Computed values

We ran r2SCAN+SOC on Sc3BiSbTe [C2/c] and found that its mean density of states in a window of roughly ±0.4 eV centred on EF is 0.474 states/eV per atom. We ran PET-MAD-S 1.6 (machine-learned potential) on K2CdF6 [Fm-3m] and found that its lowest q = 0 optical phonon frequency ν_opt (minus sign if imaginary) is 42.38 cm-1.